Simulation summary

crystal & symmetry & case & theory & result \\
\hline
WCu3 & Fm-3m & -1.2% biaxial strain in the (001) plane & EAM (force field) & average volume per atom 13.3 Å³/atom \\
CsClF$_6$ & R$\bar{3}$, rhombohedral & - & PET-MAD-S 1.6+D3(BJ) (machine-learned potential) & second-order elastic constant C$_{44}$ 2.49 GPa; Hill-averaged Poisson ratio 0.331 \\
TiAg & Pm$\bar{3}$m, cubic & - & DFT-PBEsol & electronic density of states near the Fermi level (within about 0.2 eV) 0.957 states/eV per atom; mean Fermi speed 2.865 10⁵ m/s; spin polarization P close to the Fermi level -2.31 %; maximum local spin moment 0.684 Bohr magnetons \\
K$_4$NiO$_4$ & C2/m, monoclinic & FM spin arrangement & DFT-PBEsol & electronic density of states near the Fermi level (within about 0.4 eV) 0.640 states/eV per atom; spin polarization P close to the Fermi level -86.21 %; maximum local spin moment 0.882 Bohr magnetons \\
VRe & Imma, orthorhombic & constrained to the VCr lattice & DFT-PBEsol & polycrystalline transverse sound velocity 3.604 km/s; Debye temperature from elastic wave velocities 525.4 K \\
Pd$_4$Cu$_3$Pb & I4/mmm, tetragonal & - & PET-MAD-S 1.6 (machine-learned potential) & G$_{Hill}$ 43.73 GPa; polycrystalline Young's modulus (Hill) 118.3 GPa; second-order elastic constant C$_{11}$ 188.5 GPa; second-order elastic constant C$_{12}$ 90.15 GPa; second-order elastic constant C$_{13}$ 123.3 GPa; second-order elastic constant C$_{33}$ 159.9 GPa \\
CrZn & P4/nmm, tetragonal & constrained to the CrAl lattice & DFT-HSE06 & electronic density of states near the Fermi level (within about 0.2 eV) 0.421 states/eV per atom; mean Fermi speed 4.207 10⁵ m/s \\
Cs$_2$YbBrCl$_3$ & Cmmm, orthorhombic & - & DFT-PBEsol & formation enthalpy -2.27 eV/atom \\